Calculated properties

1. Mg2PbF6 (P-31m): DFT-r2SCAN (remark: doubtful) electron effective mass 0.70 m0
2. monoclinic LiSr2Fe2N3 (C2/c), In_Fe, site fraction 1/8: DFT (LDA) cell spin magnetic moment 3 μB, maximum site-projected spin moment 2.598 μB
3. monoclinic CuVO3 (Cm): DFT-HSE06 theoretical band gap 1.97 eV
4. tetragonal YbRu2Si2 (I4/mmm), (100) slab, thickness t = 4.1 Å: DFT-r2SCAN surface energy 2.19 J m-2
5. tetragonal Ta2WTiC4 (I-4m2), (100) slab, thickness t = 8.8 Å: DFT-r2SCAN surface energy 1.58 J m-2
6. Ga2Al2NP3 (P1), neutral Ga-on-P antisite (site 2 of 3), 32-atom cell, from the pure elements: MS-PBEl (remark: doubtful: it includes the strain energy of another functional's geometry) defect formation enthalpy ΔHf 2.90 eV
7. hexagonal Co4PtNi (P6/mmm), (11-20) slab, thickness t = 8.0 Å: PBEsol+DMFT maximum long-time d-shell magnetic moment in the paramagnetic phase 1.460 μB, maximum instantaneous local moment of a d shell 1.840 μB, quasiparticle mass renormalisation 3.418
8. Sr2Pd3CuZn4 (P-4m2): LDA (VWN) DOS within ~0.4 eV of EF 0.372 states/eV per atom
9. monoclinic In3Ga3Se4Te2 (Cm), nanosheet, layer number N = 1: HSE06@PBE (remark: doubtful) IP 5.86 eV
10. orthorhombic CaGa2Sn (Pnma): DFT-PBEsol DOS within ~0.4 eV of EF 0.277 states/eV per atom
11. tetragonal Cd2SnSiAs4 (I-42m), Ag_Cd, site fraction 1/8: DFT-r2SCAN DOS within ~0.4 eV of EF 0.192 states/eV per atom
12. Ru5Rh (C2/m), (100) surface, 12.3 Å film: DFT-HSE06 (remark: doubtful: it includes the strain energy of another functional's geometry) surface energy 3.46 J m-2
13. orthorhombic ordered Mg0.5Zn0.5S (Pnma): DFT-r2SCAN ΔEf -1.25 eV atom⁻¹
14. Au4Ag2CdSn2 (Cm): DFT-HSE06 average volume per atom 19.9 A^3/atom
15. monoclinic CaZnTeO5 (C2/c), (010) slab, thickness t = 9.2 Å: PBEsol+U (remark: doubtful: it includes the strain energy of another functional's geometry) surface energy 1.76 J m-2
16. tetragonal SrRh2P2 (I4/mmm), As_P, site fraction 1/10: DFT-r2SCAN DOS within ~0.4 eV of EF 0.625 states/eV per atom
17. Co4In4Sn2BiSb (Pm): r²SCAN-L (remark: doubtful: it includes the strain energy of another functional's geometry) mixing energy relative to Co2In2SnSb and Co2In2SnBi in the R3m structure 0.401 meV atom⁻¹
18. rhombohedral V7Co6 (R-3m), (10-11) slab, thickness t = 8.0 Å: DFT-PBEsol surface energy 3.34 J m-2
19. scheelite-type zirconium silicate, Co_Si, site fraction 1/4: WC cell spin magnetic moment 4.968 μB, maximum site-projected spin moment 3.010 μB
20. YNiO3 (Pnma), (100) surface, 5.5 Å film: DFT (LDA) (remark: doubtful: it includes the strain energy of another functional's geometry) surface energy 1.59 J m-2
21. trigonal MgZn5Te6 (P3m1), Ga_Zn (site 2 of 5), site fraction 1/15: DFT-PBEsol substitutional energy 1.00 eV
22. orthorhombic LaRh2Zn5 (Immm), (010) slab, thickness t = 7.5 Å: DFT-r2SCAN work function Φ 4.00 eV
23. PtTe5, slab cut parallel to the (100) plane, ≈10-Å-thick layer: mTASK work function Φ 4.51 eV
24. rock-salt hafnium carbide (Fm-3m): AM05 DOS within ~0.4 eV of EF 0.142 states/eV per atom